Relaxed structures from a DFT study of interstitial Ti in InAl3P4 (P-43m)

They can include metastable forms and reference structures, such as a clean host or a free molecule. Learned potentials proposed many of the starting structures, and made any amorphous part.

A periodic cell (Al18In6P24Ti, charge +1, atomic moments summing to 2 μB), relaxed in r2SCAN with forces of up to 0.16 eV/Å left:
49
Lattice="-5.5794 -5.5794 5.5794 -5.5794 5.5794 5.5794 -5.5794 0 -11.1589" pbc="T T T"
Al -8.323 0.024 -8.358
P -9.625 -1.398 -6.962
P -6.991 1.457 -7.012
P -9.667 4.103 -7.019
In -5.554 -0.04 -5.583
Al -8.337 2.784 -5.565
In -11.11 5.54 -5.562
Al -8.333 -2.8 -5.538
In -11.147 0.023 -5.547
P -9.685 -4.132 -4.106
P -12.607 -1.452 -4.125
P -7.006 -1.46 -4.09
P -9.681 1.471 -4.112
P -12.6 4.121 -4.108
Al -11.157 -2.796 -2.8
Al -13.944 -0.014 -2.767
Al -8.338 0.026 -2.794
Al -11.146 2.783 -2.776
Al -5.571 2.755 -2.812
Al -2.87 -0.103 -2.671
P -9.734 -1.397 -1.499
P -9.686 4.102 -1.451
P -7.035 -4.144 -1.402
P -4.151 -1.52 -1.383
P -12.615 1.459 -1.448
P -7.011 1.457 -1.433
Al -8.457 -2.694 -0.083
In -11.165 0.022 0.017
In -5.563 0.006 0.024
Al -8.355 2.8 0.013
Ti -6.952 -4.195 1.408
P -9.673 -4.153 1.457
P -12.591 -1.453 1.47
P -7.006 -1.478 1.466
P -9.687 1.455 1.47
P -4.104 1.456 1.471
P -7.014 4.152 1.47
Al -13.943 -0.017 2.814
Al -8.322 0.013 2.772
Al -11.16 2.761 2.816
Al -5.554 2.802 2.811
Al -5.457 -2.697 2.915
P -9.585 -1.557 4.034
P -6.99 -4.153 4.132
P -7.017 1.456 4.135
In -10.977 -0.179 5.428
Al -8.318 -2.827 5.597
Al -8.347 2.763 5.621
P -9.721 1.438 7.06

A periodic cell (Al18In6P24Ti, charge -1, atomic moments summing to 2.5 μB), relaxed in r2SCAN:
49
Lattice="-5.5794 -5.5794 5.5794 -5.5794 5.5794 5.5794 -5.5794 0 -11.1589" pbc="T T T"
Al -8.332 0.005 -8.357
P -9.651 -1.445 -7.012
P -6.99 1.454 -7.022
Al -8.328 -2.789 -5.56
In -11.114 0.001 -5.563
In -5.538 0 -5.562
Al -8.327 2.774 -5.559
P -9.658 -4.133 -4.111
P -12.557 -1.462 -4.107
P -7.004 -1.442 -4.111
P -9.663 1.453 -4.096
P -12.569 4.136 -4.094
Al -11.107 -2.797 -2.776
Al -13.903 -0.033 -2.763
Al -8.321 0.004 -2.761
Al -2.733 0.063 -2.785
Al -11.13 2.782 -2.767
P -7.058 -4.139 -1.504
P -4.014 -1.417 -1.504
P -15.241 -1.468 -1.42
P -9.665 -1.447 -1.446
P -12.581 1.448 -1.432
P -7.001 1.488 -1.444
P -9.677 4.11 -1.435
Al -8.343 -2.772 0.012
Ti -5.534 -2.789 0.012
In -16.7 0 0.015
In -11.116 0.002 0.015
In -5.536 0.076 0.015
Al -8.339 2.796 0.027
P -9.668 -4.106 1.453
P -12.57 -1.464 1.458
P -7.056 -1.416 1.538
P -9.684 1.473 1.468
P -4.076 1.486 1.484
P -7.01 4.123 1.488
Al -11.11 -2.782 2.797
Al -5.531 -2.772 2.827
Al -13.915 -0.034 2.8
Al -8.341 0.062 2.825
Al -11.126 2.809 2.79
Al -5.546 2.799 2.819
P -9.646 -1.459 4.127
P -6.977 -4.101 4.152
P -6.986 1.475 4.164
Al -8.32 -2.78 5.596
In -11.118 -0.072 5.594
Al -8.314 2.809 5.606
P -9.6 1.441 7.119

A periodic cell (Al18In6P24Ti, charge -1, atomic moments summing to 0.7 μB), relaxed in r2SCAN:
49
Lattice="-5.5794 -5.5794 5.5794 -5.5794 5.5794 5.5794 -5.5794 0 -11.1589" pbc="T T T"
Al -8.327 0.004 -8.351
P -9.652 -1.444 -7.015
P -6.993 1.462 -7.017
Al -8.328 -2.779 -5.559
In -11.107 0.006 -5.56
In -5.544 0 -5.566
Al -8.327 2.791 -5.56
P -9.659 -4.108 -4.103
P -12.563 -1.445 -4.11
P -7.002 -1.442 -4.106
P -9.661 1.465 -4.101
P -12.569 4.135 -4.099
Al -11.12 -2.785 -2.773
Al -13.899 -0.007 -2.765
Al -8.329 0.003 -2.768
Al -2.747 0.031 -2.767
Al -11.12 2.795 -2.771
P -4.065 -1.419 -1.453
P -7.021 1.502 -1.462
P -7.008 -4.144 -1.448
P -15.238 -1.449 -1.428
P -9.667 -1.447 -1.445
P -12.579 1.473 -1.437
P -9.67 4.128 -1.436
Al -8.382 -2.794 0.021
Ti -5.536 -2.764 0.017
In -16.684 0.003 0.029
In -11.129 0.005 0.003
In -5.531 0.17 0.011
Al -8.347 2.797 0.021
P -9.673 -4.133 1.474
P -12.574 -1.446 1.466
P -7.005 -1.42 1.485
P -9.67 1.45 1.458
P -4.057 1.501 1.501
P -7.021 4.1 1.503
Al -11.118 -2.785 2.788
Al -13.917 -0.007 2.803
Al -8.33 0.03 2.805
Al -11.117 2.786 2.759
Al -5.539 2.797 2.828
Al -5.539 -2.793 2.863
P -9.631 -1.486 4.112
P -6.984 1.449 4.143
P -6.989 -4.131 4.161
Al -8.308 -2.785 5.6
In -11.114 -0.136 5.592
Al -8.28 2.783 5.596
P -9.655 1.433 7.07

A periodic cell (Al18In6P24Ti, charge -1, atomic moments summing to 1.7 μB), relaxed in r2SCAN:
49
Lattice="-5.5794 -5.5794 5.5794 -5.5794 5.5794 5.5794 -5.5794 0 -11.1589" pbc="T T T"
Al -8.329 0.012 -8.357
P -9.649 -1.438 -7.012
P -6.989 1.458 -7.019
Al -8.328 -2.79 -5.559
In -11.114 0.009 -5.563
In -5.537 0.006 -5.564
Al -8.327 2.771 -5.559
P -9.654 -4.123 -4.105
P -12.556 -1.457 -4.109
P -7.005 -1.433 -4.112
P -9.668 1.459 -4.098
P -12.566 4.14 -4.098
Al -11.11 -2.8 -2.775
Al -13.903 -0.025 -2.767
Al -8.327 0.012 -2.762
Al -2.743 0.029 -2.779
Al -11.129 2.78 -2.767
P -7.045 -4.109 -1.505
P -4.038 -1.439 -1.483
P -15.237 -1.46 -1.422
P -9.667 -1.443 -1.445
P -12.586 1.458 -1.434
P -7.006 1.492 -1.446
P -9.675 4.119 -1.438
Al -8.375 -2.784 0.015
Ti -5.537 -2.792 0.016
In -16.69 0.009 0.021
In -11.122 0.008 0.009
In -5.538 0.096 0.017
Al -8.339 2.809 0.021
P -9.673 -4.12 1.47
P -12.571 -1.458 1.457
P -7.036 -1.437 1.523
P -9.662 1.456 1.457
P -4.072 1.49 1.487
P -7.008 4.121 1.491
Al -11.118 2.8 2.744
Al -11.118 -2.775 2.796
Al -13.91 -0.025 2.803
Al -8.336 0.028 2.819
Al -5.539 2.807 2.822
Al -5.538 -2.783 2.87
P -9.65 -1.462 4.129
P -6.984 1.461 4.145
P -6.996 -4.122 4.16
Al -8.318 -2.773 5.6
In -11.12 -0.085 5.594
Al -8.28 2.794 5.604
P -9.611 1.464 7.119

A periodic cell (Al18In6P24Ti, charge -2, atomic moments summing to 2.2 μB), relaxed in r2SCAN:
49
Lattice="-5.5794 -5.5794 5.5794 -5.5794 5.5794 5.5794 -5.5794 0 -11.1589" pbc="T T T"
Al -8.338 0.013 -8.365
P -9.648 -1.441 -7.015
P -6.99 1.451 -7.021
Al -8.329 -2.795 -5.559
In -11.121 0.008 -5.571
In -5.529 0.006 -5.556
Al -8.328 2.761 -5.559
P -9.657 -4.134 -4.11
P -12.551 -1.462 -4.103
P -7.006 -1.437 -4.11
P -9.668 1.451 -4.095
P -12.568 4.14 -4.097
Al -11.104 -2.807 -2.773
Al -5.551 -2.759 -2.781
Al -13.912 -0.023 -2.773
Al -8.316 0.013 -2.754
Al -2.736 0.047 -2.783
Al -11.134 2.773 -2.767
P -7.053 -4.142 -1.501
P -4.015 -1.417 -1.505
P -15.236 -1.468 -1.419
P -9.664 -1.442 -1.446
P -12.583 1.448 -1.429
P -6.996 1.493 -1.437
P -9.68 4.112 -1.44
Al -8.335 -2.762 0.007
Ti -5.538 -2.808 0.016
In -16.7 0.009 0.01
In -11.112 0.01 0.021
In -5.537 0.053 0.017
Al -8.344 2.805 0.026
P -9.66 -4.103 1.455
P -12.573 -1.466 1.454
P -7.062 -1.416 1.541
P -9.683 1.479 1.474
P -4.08 1.491 1.476
P -7.013 4.117 1.494
Al -11.111 -2.777 2.793
Al -5.526 -2.762 2.817
Al -13.903 -0.026 2.81
Al -8.341 0.047 2.823
Al -5.543 2.804 2.824
P -6.974 -4.1 4.144
P -9.642 -1.466 4.126
P -6.995 1.48 4.161
Al -8.311 -2.776 5.596
In -11.121 -0.099 5.593
Al -8.322 2.817 5.612
P -9.605 1.434 7.113

A periodic cell (Al18In6P24Ti, charge -2, atomic moments summing to 1.4 μB), relaxed in r2SCAN:
49
Lattice="-5.5794 -5.5794 5.5794 -5.5794 5.5794 5.5794 -5.5794 0 -11.1589" pbc="T T T"
Al -8.329 0.003 -8.354
P -9.654 -1.442 -7.011
P -6.99 1.457 -7.021
Al -8.328 -2.786 -5.559
In -11.114 0.007 -5.562
In -5.536 0.003 -5.566
Al -8.325 2.778 -5.56
P -9.655 -4.124 -4.107
P -12.558 -1.457 -4.108
P -6.999 -1.439 -4.111
P -9.665 1.459 -4.098
P -12.572 4.133 -4.101
Al -11.109 -2.795 -2.776
Al -13.906 -0.023 -2.766
Al -8.327 0.003 -2.766
Al -2.75 0.031 -2.771
Al -11.129 2.786 -2.769
P -7.055 -4.104 -1.511
P -4.044 -1.435 -1.482
P -7.012 1.493 -1.455
P -15.24 -1.462 -1.421
P -9.664 -1.448 -1.444
P -12.583 1.459 -1.434
P -9.673 4.116 -1.437
Al -8.364 -2.8 0.018
Ti -5.539 -2.766 0.019
In -16.693 0.003 0.023
In -11.12 0.005 0.006
In -5.532 0.128 0.012
Al -8.331 2.802 0.023
P -9.671 -4.123 1.471
P -12.57 -1.459 1.457
P -7.029 -1.434 1.515
P -9.66 1.453 1.455
P -4.069 1.493 1.496
P -7 4.127 1.484
Al -11.112 -2.782 2.799
Al -13.908 -0.024 2.805
Al -8.328 0.03 2.81
Al -11.113 2.782 2.755
Al -5.546 2.801 2.819
Al -5.543 -2.796 2.867
P -9.651 -1.462 4.131
P -6.988 1.458 4.147
P -6.999 -4.126 4.163
Al -8.324 -2.781 5.6
In -11.113 -0.045 5.59
Al -8.299 2.777 5.6
P -9.609 1.472 7.135

A periodic cell (Al18In6P24Ti, charge -3, atomic moments summing to 1.9 μB), relaxed in r2SCAN:
49
Lattice="-5.5794 -5.5794 5.5794 -5.5794 5.5794 5.5794 -5.5794 0 -11.1589" pbc="T T T"
Al -8.331 0.004 -8.36
P -9.65 -1.444 -7.019
P -6.986 1.452 -7.021
P -9.661 4.108 -7.002
Al -8.328 -2.787 -5.56
In -11.118 0 -5.569
In -5.531 -0.004 -5.557
Al -8.326 2.772 -5.56
P -9.655 -4.132 -4.112
P -12.558 -1.463 -4.105
P -7.005 -1.442 -4.105
P -9.668 1.454 -4.097
P -12.57 4.134 -4.1
Al -11.104 -2.798 -2.778
Al -5.546 -2.772 -2.773
Al -13.914 -0.025 -2.772
Al -8.323 0.004 -2.759
Al -2.743 0.058 -2.779
Al -11.133 2.782 -2.766
P -7.064 -4.131 -1.507
P -4.013 -1.418 -1.507
P -9.663 -1.449 -1.444
P -12.583 1.45 -1.431
P -7.004 1.489 -1.443
P -9.673 4.109 -1.438
Al -8.329 -2.774 0.014
Ti -5.538 -2.789 0.017
In -16.698 0.003 0.011
In -11.114 0.004 0.017
In -5.534 0.072 0.013
Al -8.336 2.796 0.031
P -9.666 -4.103 1.454
P -12.57 -1.468 1.458
P -7.06 -1.415 1.541
P -9.685 1.476 1.472
P -4.075 1.487 1.484
P -7.008 4.126 1.488
Al -11.108 -2.786 2.803
Al -5.533 -2.772 2.813
Al -13.902 -0.027 2.809
Al -8.334 0.057 2.818
Al -5.55 2.796 2.814
P -6.976 -4.102 4.147
P -9.643 -1.461 4.128
P -6.992 1.479 4.165
Al -8.32 -2.784 5.593
In -11.117 -0.064 5.589
Al -8.331 2.804 5.607
P -9.6 1.444 7.125

A periodic cell (Al18In6P24Ti, charge -3, atomic moments summing to 2.4 μB), relaxed in r2SCAN:
49
Lattice="-5.5794 -5.5794 5.5794 -5.5794 5.5794 5.5794 -5.5794 0 -11.1589" pbc="T T T"
Al -8.337 -0.002 -8.36
P -9.651 -1.447 -7.02
P -6.99 1.447 -7.022
Al -8.329 -2.777 -5.558
In -11.115 -0.015 -5.563
In -5.533 -0.014 -5.563
Al -8.328 2.767 -5.558
P -9.67 -4.133 -4.121
P -12.562 -1.466 -4.104
P -7.001 -1.443 -4.106
P -9.667 1.446 -4.094
P -12.57 4.136 -4.093
Al -11.11 -2.791 -2.773
Al -5.545 -2.761 -2.781
Al -13.893 -0.031 -2.752
Al -8.318 -0.004 -2.759
Al -2.735 0.057 -2.79
Al -11.131 2.784 -2.767
P -7.063 -4.144 -1.516
P -9.662 -1.446 -1.45
P -3.995 -1.425 -1.518
P -15.232 -1.473 -1.421
P -12.572 1.446 -1.417
P -6.994 1.489 -1.438
P -9.672 4.107 -1.441
Al -8.332 -2.761 0.006
Ti -5.536 -2.793 0.015
In -16.704 -0.009 0.005
In -11.109 -0.01 0.026
In -5.532 0.038 0.012
Al -8.331 2.81 0.028
P -9.67 -4.097 1.451
P -12.581 -1.469 1.458
P -7.074 -1.409 1.548
P -9.675 1.485 1.468
P -4.084 1.487 1.478
P -7.004 4.134 1.49
Al -11.111 -2.772 2.797
Al -5.533 -2.76 2.814
Al -13.924 -0.032 2.791
Al -8.345 0.056 2.833
Al -5.546 2.808 2.819
P -6.983 -4.091 4.149
P -9.655 -1.448 4.132
P -6.984 1.481 4.167
Al -8.325 -2.77 5.593
In -11.12 -0.06 5.594
Al -8.321 2.813 5.614
P -9.593 1.431 7.128

A periodic cell (Al18In6P24Ti, charge +4), relaxed in r2SCAN:
49
Lattice="-5.5794 -5.5794 5.5794 -5.5794 5.5794 5.5794 -5.5794 0 -11.1589" pbc="T T T"
P -9.623 -1.45 -6.96
P -7.02 1.376 -6.962
P -9.689 4.108 -7.027
Ti -8.325 -0.021 -5.554
In -11.132 5.558 -5.582
Al -8.324 -2.992 -5.545
In -5.273 -0.046 -5.543
Al -8.327 2.946 -5.547
P -9.683 -4.202 -4.072
P -7.027 -1.442 -4.139
P -9.631 1.374 -4.133
P -12.557 4.071 -4.142
P -12.631 -1.536 -4.042
Al -11.05 -2.769 -2.805
Al -13.948 -0.016 -2.764
Al -2.709 -0.031 -2.754
Al -11.181 2.811 -2.717
Al -5.525 2.764 -2.741
Al -8.317 -0.037 -2.575
P -9.598 4.042 -1.476
P -6.987 -4.127 -1.431
P -9.678 -1.511 -1.378
P -4.076 -1.453 -1.437
P -12.552 1.381 -1.447
P -6.967 1.441 -1.402
In -5.537 -0.05 0.027
Al -8.286 -2.817 0.051
In -11.102 -0.019 0.059
Al -8.289 2.758 0.058
P -9.614 -4.121 1.526
P -12.542 -1.47 1.508
P -6.997 -1.451 1.495
P -9.66 1.447 1.469
P -4.109 1.44 1.46
P -6.98 4.112 1.483
Al -2.754 -0.033 2.634
Al -5.621 -2.87 2.751
Al -13.862 -0.016 2.825
Al -8.361 -0.029 2.813
Al -5.549 2.764 2.801
Al -11.036 2.714 2.883
P -7.035 1.458 4.116
P -6.995 -4.131 4.172
P -9.668 -1.468 4.153
Al -8.363 -2.82 5.583
In -11.114 -0.022 5.607
In -5.795 -0.046 5.603
Al -8.366 2.764 5.587
P -9.664 1.453 7.07

A periodic cell (Al18In6P24Ti, charge +3, atomic moments summing to 0.7 μB), relaxed in r2SCAN with forces of up to 0.13 eV/Å left:
49
Lattice="-5.5794 -5.5794 5.5794 -5.5794 5.5794 5.5794 -5.5794 0 -11.1589" pbc="T T T"
P -7.035 1.419 -7.052
P -9.704 -1.473 -7.016
Al -8.393 2.753 -5.695
Al -8.407 -2.814 -5.564
In -5.678 0.049 -5.493
P -9.733 -4.142 -4.123
P -12.629 -1.487 -4.075
P -7.013 -1.54 -4.127
P -9.755 1.398 -4.121
Al -11.166 -2.815 -2.786
Al -8.363 -0.183 -2.788
Al -11.314 2.775 -2.774
Ti -8.357 2.765 -2.765
Al -2.757 -0.024 -2.741
P -7.001 -4.13 -1.397
P -9.714 -1.524 -1.418
P -4.111 -1.472 -1.448
P -12.665 1.41 -1.418
P -7.009 1.397 -1.416
P -9.744 4.111 -1.376
In -11.068 0.069 -0.068
Al -8.341 -2.81 0.035
In -5.482 -0.112 0.12
Al -8.372 2.801 0.176
P -9.656 -4.189 1.452
P -7.044 -1.479 1.492
P -1.489 -1.455 1.452
P -12.582 -1.442 1.474
P -9.709 1.413 1.52
P -4.121 1.452 1.487
P -6.996 4.126 1.503
Al -10.976 -2.812 2.809
Al -5.579 -2.824 2.815
Al -8.343 -0.024 2.829
Al -2.815 -0.027 2.802
Al -13.957 0.133 2.839
Al -11.144 2.768 2.841
Al -5.572 2.763 2.819
P -7.038 1.457 4.143
P -4.141 4.125 4.135
P -7.031 -4.136 4.153
P -9.667 -1.46 4.178
In -5.696 -0.112 5.52
Al -8.353 -2.829 5.612
In -11.133 -0.02 5.617
Al -8.383 2.759 5.599
In -5.6 5.556 5.587
P -9.703 1.447 7.056
Al -8.396 -0.022 8.366

A periodic cell (Al18In6P24Ti, charge +2, atomic moments summing to 1.5 μB), relaxed in r2SCAN with forces of up to 0.13 eV/Å left:
49
Lattice="-5.5794 -5.5794 5.5794 -5.5794 5.5794 5.5794 -5.5794 0 -11.1589" pbc="T T T"
Al -8.359 -0.022 -8.348
P -9.709 -1.451 -6.99
P -6.959 1.422 -6.996
P -9.705 4.118 -7.015
Al -8.434 -2.831 -5.559
Al -8.383 2.768 -5.581
In -5.786 -0.256 -5.362
P -9.775 -4.164 -4.083
P -9.721 1.46 -4.096
P -7.191 -1.586 -3.96
Al -11.272 -2.647 -2.899
Al -2.789 -0.022 -2.797
Al -11.196 2.802 -2.78
Al -5.576 2.765 -2.79
Al -8.42 0.03 -2.731
P -7.078 -4.156 -1.406
P -9.746 -1.464 -1.413
P -4.154 -1.442 -1.443
P -12.645 1.46 -1.434
P -7.044 1.456 -1.435
P -9.735 4.162 -1.421
Ti -9.813 -4.2 -1.348
In -11.195 0.033 0.026
In -5.554 0.038 0.029
Al -8.368 2.801 0.03
Al -8.25 -2.637 0.093
P -9.722 -4.159 1.375
P -12.586 -1.514 1.421
P -1.494 -1.477 1.474
P -6.993 -1.379 1.543
P -9.727 1.46 1.469
P -4.105 1.464 1.506
P -7.04 4.099 1.486
Al -13.878 -0.113 2.706
Al -5.58 -2.793 2.835
Al -8.398 0.034 2.835
Al -5.587 2.78 2.821
Al -11.162 2.753 2.853
P -7.061 -4.128 4.132
P -9.727 -1.467 4.113
P -7.06 1.477 4.151
Al -8.406 -2.804 5.574
In -11.171 -0.055 5.622
In -5.593 0.032 5.578
Al -8.405 2.791 5.593
In -5.648 5.523 5.576
P -7.126 -1.383 6.992
P -9.753 1.468 7.039
Al -8.428 0.034 8.389

A periodic cell (Al18In6P24Ti, charge +2, atomic moments summing to 1.3 μB), relaxed in r2SCAN with forces of up to 0.14 eV/Å left:
49
Lattice="-5.5794 -5.5794 5.5794 -5.5794 5.5794 5.5794 -5.5794 0 -11.1589" pbc="T T T"
P -7.098 1.481 -7.107
Al -8.527 -2.821 -5.638
In -5.575 0.2 -5.649
Al -8.422 2.787 -5.633
P -9.757 -4.151 -4.15
P -7.029 -1.448 -4.193
P -9.726 1.421 -4.191
Al -11.206 -2.792 -2.853
Al -11.176 2.775 -2.923
Al -8.422 0.019 -2.804
Al -2.796 -0.016 -2.827
Al -5.58 2.785 -2.807
Al -5.583 -2.816 -2.697
P -7.062 -4.156 -1.467
P -9.698 -1.509 -1.525
P -4.122 -1.452 -1.479
P -12.664 1.428 -1.488
P -7.029 1.424 -1.505
P -9.706 4.152 -1.514
Ti -11.168 2.781 -0.058
Al -8.289 2.783 -0.057
Al -8.364 -2.793 -0.026
In -11.183 -0.188 -0.046
In -5.572 -0.007 -0.024
P -9.687 -4.102 1.444
P -12.66 -1.513 1.44
P -7.029 -1.465 1.4
P -1.489 -1.463 1.413
P -9.737 1.43 1.433
P -4.139 1.456 1.413
P -7.043 4.117 1.419
Al -5.611 -2.816 2.749
Al -13.931 0.024 2.71
Al -2.825 -0.012 2.736
Al -5.59 2.776 2.745
Al -8.323 -0.046 2.771
P -7.058 -4.14 4.084
P -4.169 -1.455 4.062
P -9.713 -1.449 4.077
P -7.061 1.464 4.074
P -4.15 4.126 4.081
Al -8.39 -2.806 5.527
In -5.627 -0.011 5.512
Al -8.388 2.773 5.543
In -5.617 5.56 5.525
In -11.153 -0.02 5.553
P -7.055 -1.465 6.97
P -9.721 1.454 7
Al -8.425 -0.053 8.27

A periodic cell (Al18In6P24Ti, charge +1, atomic moments summing to 2 μB), relaxed in r2SCAN with forces of up to 0.18 eV/Å left:
49
Lattice="-5.5794 -5.5794 5.5794 -5.5794 5.5794 5.5794 -5.5794 0 -11.1589" pbc="T T T"
P -7.036 -1.466 -9.673
P -7.042 1.447 -7.014
Al -8.492 -2.705 -5.669
In -5.591 -0.001 -5.56
Al -8.385 2.795 -5.572
P -9.708 -4.158 -4.124
P -12.62 -1.458 -4.114
P -7.042 -1.483 -4.123
P -9.717 1.448 -4.116
Al -11.185 -2.829 -2.811
Al -8.351 0.007 -2.812
Al -2.774 0.018 -2.785
Al -11.19 2.754 -2.768
Al -5.584 2.795 -2.775
Al -5.483 -2.699 -2.674
P -9.618 -1.559 -1.55
P -7.017 -4.155 -1.45
P -4.078 -1.402 -1.388
P -12.648 1.432 -1.41
P -7.048 1.453 -1.449
P -9.76 4.055 -1.392
In -11.014 -0.181 -0.159
Al -8.35 -2.83 0.011
In -5.599 0.02 0.028
Al -8.378 2.759 0.037
P -7.056 -1.457 1.449
Ti -12.562 1.385 1.413
P -9.712 -4.13 1.465
P -12.625 -1.433 1.467
P -9.753 1.431 1.473
P -4.133 1.466 1.462
P -7.051 4.115 1.467
Al -5.608 -2.801 2.775
Al -8.395 -0.02 2.807
Al -2.791 0.02 2.78
Al -5.597 2.778 2.799
Al -14.058 -0.109 2.9
P -7.026 -4.124 4.141
P -9.698 -1.482 4.133
P -4.186 -1.403 4.074
P -7.066 1.455 4.126
P -4.139 4.097 4.128
Al -8.37 -2.798 5.591
In -11.138 -0.044 5.593
In -5.616 0.017 5.59
Al -8.363 2.776 5.615
In -5.589 5.539 5.57
P -9.712 1.446 7.05
Al -8.396 -0.026 8.389

A periodic cell (Al18In6P24Ti, charge +4), relaxed in r2SCAN with forces of up to 0.11 eV/Å left:
49
Lattice="-5.5794 -5.5794 5.5794 -5.5794 5.5794 5.5794 -5.5794 0 -11.1589" pbc="T T T"
P -7.012 1.406 -7.061
Al -8.369 -2.612 -5.583
In -5.561 0.008 -5.554
Al -8.367 2.618 -5.583
P -9.672 -4.18 -4.17
P -7.002 -1.447 -4.102
P -9.724 1.406 -4.104
Al -11.218 -2.748 -2.756
Al -8.323 0.012 -2.79
Al -2.831 -0.001 -2.796
Al -11.094 2.833 -2.832
Al -5.502 2.749 -2.738
P -9.632 -1.518 -1.518
P -4.142 -1.438 -1.455
P -7.033 1.49 -1.471
P -7.01 -4.109 -1.439
P -15.246 -1.416 -1.408
P -12.643 1.406 -1.417
P -9.716 4.089 -1.407
Al -8.326 -2.79 0.026
Ti -13.944 0.006 -0.007
In -10.908 -0.023 -0.008
In -5.574 0.029 -0.003
In -0.253 -0.022 0.001
Al -8.323 2.79 0.025
P -9.699 -4.1 1.435
P -12.651 -1.417 1.406
P -7.012 -1.436 1.448
P -1.525 -1.519 1.514
P -9.658 1.481 1.491
P -4.12 1.492 1.467
P -7.039 4.159 1.471
Al -5.652 2.751 2.732
Al -5.591 -2.792 2.769
Al -8.324 -0.002 2.791
Al -2.833 0.012 2.786
Al -11.146 2.787 2.803
Al -13.947 -0.008 2.964
P -7.079 -4.096 4.081
P -9.698 -1.419 4.104
P -4.156 -1.447 4.096
P -7.036 1.482 4.139
Al -8.412 -2.787 5.548
In -5.597 0.009 5.546
In -11.162 -0.023 5.574
Al -8.41 2.788 5.55
P -7.02 -1.49 6.98
P -9.729 1.467 7.01
Al -8.37 -0.008 8.187

A periodic cell (Al18In6P24Ti, charge +2, atomic moments summing to 1.3 μB), relaxed in r2SCAN with forces of up to 0.11 eV/Å left:
49
Lattice="-5.5794 -5.5794 5.5794 -5.5794 5.5794 5.5794 -5.5794 0 -11.1589" pbc="T T T"
P -7.012 1.42 -7.058
Al -8.345 -2.66 -5.609
In -5.567 -0.001 -5.568
Al -8.373 2.662 -5.601
P -9.703 -4.157 -4.144
P -7.012 -1.445 -4.111
P -9.704 1.418 -4.119
Al -11.194 -2.762 -2.773
Al -8.338 0.006 -2.788
Al -2.811 -0.002 -2.798
Al -11.107 2.809 -2.83
P -9.659 -1.49 -1.485
P -4.123 -1.451 -1.457
P -12.585 1.479 -1.477
P -7.027 1.475 -1.465
P -7.005 -4.107 -1.429
P -9.714 4.104 -1.429
Al -8.34 -2.788 0.018
Ti -13.943 -0.001 -0.008
In -10.978 0.023 -0.032
In -5.579 0 -0.011
In -0.205 -0.043 -0.034
Al -8.343 2.793 0.006
P -9.694 -4.12 1.436
P -4.128 1.457 1.446
P -1.501 -1.492 1.491
P -12.621 -1.44 1.462
P -7.027 -1.441 1.458
P -9.665 1.477 1.478
P -7.043 4.148 1.452
Al -5.628 2.762 2.733
Al -11.102 -2.817 2.81
Al -5.589 -2.79 2.784
Al -8.342 0.004 2.798
Al -2.82 0.005 2.788
Al -11.148 2.791 2.796
Al -13.934 -0.003 2.94
P -7.08 -4.096 4.102
P -9.699 -1.435 4.113
P -4.153 -1.441 4.112
P -7.031 1.475 4.134
P -4.155 4.1 4.128
Al -8.4 -2.779 5.574
In -11.149 -0.012 5.583
In -5.599 0.005 5.569
Al -8.396 2.78 5.571
P -7.041 -1.462 7.021
P -9.721 1.459 7.035
Al -8.376 0.003 8.29

A periodic cell (Al36In12P48Ti, charge +4), relaxed in r2SCAN:
97
Lattice="5.5794 11.1589 5.5794 5.5794 5.5794 -11.1589 -5.5794 11.1589 -5.5794" pbc="T T T"
P 1.428 15.251 -12.585
Al 2.789 13.914 -11.156
In -0.013 16.732 -11.155
Al 2.799 19.526 -10.961
P 4.097 9.736 -9.736
P 1.451 12.61 -9.705
P -1.457 15.281 -9.711
P 4.096 15.275 -9.702
P 1.433 18.16 -9.667
P 4.161 20.889 -9.671
Al 5.389 8.369 -8.375
Al 2.758 11.157 -8.369
Al 0.004 13.953 -8.402
Al 5.586 13.978 -8.352
Al 5.576 25.073 -8.37
Al 2.807 16.734 -8.338
Al 0.01 19.54 -8.341
Al 5.587 19.524 -8.33
Al 2.793 22.311 -8.329
P -1.431 12.593 -7.073
P 4.114 12.621 -7.069
P 4.088 7.013 -7.013
P 1.451 9.701 -7.039
P 7.024 9.716 -7.019
P 1.46 15.249 -7.034
P 7.04 15.3 -7.03
P 4.119 18.196 -7.026
P 1.456 20.858 -7.017
P 7.034 20.869 -7.029
P 4.12 23.777 -7.031
Al -2.794 13.948 -5.773
In 0.122 16.866 -5.684
Al 2.759 8.373 -5.577
In 0.006 11.153 -5.595
Al 2.821 13.961 -5.572
Al 8.363 13.979 -5.572
In 5.585 16.753 -5.572
Al 2.803 19.537 -5.573
Al 8.335 19.526 -5.58
In 5.572 22.317 -5.583
In 5.478 11.286 -5.461
P -1.424 9.672 -4.155
P 1.456 7.03 -4.13
P 4.128 9.669 -4.122
P -4.133 12.601 -4.136
P 1.494 12.581 -4.149
P 7.079 12.624 -4.103
P -1.437 15.295 -4.139
P 4.144 15.28 -4.127
P 9.706 15.285 -4.09
P 1.479 18.203 -4.082
P 7.034 18.202 -4.115
P 4.131 20.86 -4.126
Al 2.792 5.578 -2.824
Al 0.005 8.334 -2.792
Al -2.788 10.964 -2.791
Al 2.823 11.154 -2.776
Al 0.2 13.946 -2.783
Ti -2.785 13.952 -2.788
Al 5.587 13.958 -2.779
Al 2.832 16.732 -2.789
Al 8.333 16.733 -2.792
Al 5.575 19.529 -2.792
Al 0.01 19.559 -2.798
Al 2.79 22.313 -2.828
P 1.426 4.156 -1.485
P -1.467 7.037 -1.47
P 4.092 7.041 -1.467
P 1.46 9.694 -1.485
P 4.136 12.616 -1.463
P 7.037 15.28 -1.451
P 4.13 18.198 -1.462
P 1.493 20.864 -1.455
P -1.438 12.598 -1.44
P 1.491 15.309 -1.421
P -1.422 18.234 -1.424
In -0.015 5.599 -0.018
Al 2.81 8.398 0.006
In 5.59 11.174 0.003
Al 2.832 13.944 0.005
Al 8.369 13.949 -0.006
In 5.578 16.737 -0.01
In 0.02 16.753 0.017
Al 2.791 19.494 -0.006
In 0.124 11.055 0.121
P 1.43 7.071 1.429
P 4.131 9.721 1.457
P 7.046 12.622 1.452
P 1.472 12.652 1.47
P 4.133 15.29 1.451
P 1.47 18.193 1.467
Al 2.796 5.775 2.793
Al 2.795 11.162 2.793
Al 5.58 13.946 2.754
Al 2.791 16.719 2.788
P 4.114 12.657 4.113
In 5.458 11.049 5.455
